| formula | space group | system | theory | remark | result |
|---|---|---|---|---|---|
| orthorhombic NiFe5 | Cmmm | (010) surface, 18.1 Å thick film | DFT (PBE) | - | work function 4.73 eV |
| orthorhombic BP | Imm2 | neutral V_B center, (110)-oriented, in-plane biaxial strain of -1.2%, supercell size 32 atoms | DFT (PBEsol) | doubtful: the moment doesn't fit the electron count, so bands are partly filled on this k-mesh | calculated gap between filled and empty levels 0.000 eV |
| Cd4HgS5 | Cm | Cl substituting for S (site 3 of 5), 1 in 15 | DFT (PBE) | - | lattice constant a 7.347 Å; lattice constant b 4.241 Å; lattice constant c 17.51 Å; mean distance from the doped site to its 4 nearest neighbours 2.928 Å; change in volume per atom 2.648 % |
| Bi3SbSe3Te3 | - | atomically thin sheet | DFT (PBE) | doubtful | electron affinity 4.77 eV |